Within PBEsol, GeSi₃O₈ (C2/m, No. 12) (under biaxial strain of -0.75% in the (100) plane) is found to have a unit cell dimension a of 8.551 Å, a unit-cell edge length b of 5.433 Å, a cell length c of 4.223 Å, a crystal density of 4.822 g/cm3, a mean NN distance of 1.772 Å and a min. Si–1NN distance of 1.757 Å.